crystal & space group & case & method & result \\
\hline
HfNb3CN2 & Imm2 & - & r2SCAN+SOC & energy of formation -1.11 eV/atom \\
K$_2$AgLiTeSe & I2$_1$2$_1$2$_1$, no. 24 & - & DFT-PBEsol & energy of formation -0.89 eV/atom \\
Co$_4$NiPtGa$_6$ & I4/mmm, no. 139 & at p = 10 GPa & HISS & calculated band gap 0.00 eV \\
HfZr$_2$SnO$_8$ & P$\bar{4}$2m, no. 111 & - & HSE06+BSE & binding energy of the lowest direct exciton 0.452 eV; energy of the lowest bright exciton 5.182 eV; refractive index at 589 nm with excitons 2.283 \\